Calculated properties

Ru(0001) with 1 ML of H in fcc sites, Br atom (bonded to 3 Ru of the surface) of adsorbed atomic Br, at a coverage of 0.99/nm² | r2SCAN ΔSCF on r2SCAN+rVV10 geometries (remark: a bond of the surface opens) | Br 3d5/2 core-level binding energy (CLBE, Fermi-level reference, aligned to one measured peak) 68.94 eV
pristine Cu(111), Br atom (bonded to Hf, and to 2 Cu of the surface; one of 2 alike) of intact adsorbed HfBr4, at a coverage of 1.14/nm² | RPBE ΔSCF on r2SCAN+rVV10 geometries (remark: its lab check passed, but had no case like this) | Br 3d5/2 core-level binding energy (CLBE, Fermi-level reference, aligned to one measured peak) 69.09 eV
clean RuAl(110), Br atom (bonded to 2 Ru of the surface; one of 2 alike) of reacted Br2 (split into 2 × Br (on Ru)), at a coverage of 1.00/nm² | r2SCAN ΔSCF on r2SCAN+rVV10 geometries (remark: its lab check passed, but had no case like this; other products may be lower) | Br 3d5/2 core-level binding energy (CLBE, Fermi-level reference, aligned to one measured peak) 69.00 eV
(-111)-oriented monoclinic HfO<sub>2</sub> after surface hydroxylation (2.3 × 10¹⁴ terminal and 2.3 × 10¹⁴ bridging OH groups/cm²), Br atom (bonded to Hf) of intact adsorbed HfBr4, at a coverage of 0.76/nm² | r2SCAN ΔSCF on r2SCAN+rVV10 geometries (remark: its lab check passed, but had no case like this; at best metastable, as a reacted form is lower; a bond of the surface opens) | Br 3d5/2 binding energy (referenced to the vacuum level of the adsorbate-free surface, calibrated to one measured line) 73.54 eV
dried non-crystalline SiO<sub>2</sub> with strained, surface-exposed Si and free OH at an areal density of 1.4 nm⁻², Br atom (in Br3Hf; bonded to Hf, and to Si of the surface) of reacted HfBr4 (split into Br3Hf (on O and Si) and Br (on Si)), at a coverage of 0.69/nm² | PBEsol ΔSCF on r2SCAN+rVV10 geometries (remark: its lab check passed, but had no case like this; one small patch, and a learned potential made the glass; the surface is metastable, as it has a lower form; other products may be lower) | Br 3d5/2 binding energy (referenced to the vacuum level of the adsorbate-free surface, calibrated to one measured line) 75.85 eV
hydroxylated α-Al2O3(0001), with 15.3 bridging OH per nm², Br atom (bonded to Hf; accepting 2 H bonds from O; one of 4 alike) of intact adsorbed HfBr4, coverage 0.73 per nm² | HSE06 ΔSCF on r2SCAN+rVV10 geometries (remark: its lab check passed, but had no case like this) | Br 3d5/2 binding energy (referenced to the vacuum level of the adsorbate-free surface, calibrated to one measured line) 72.37 eV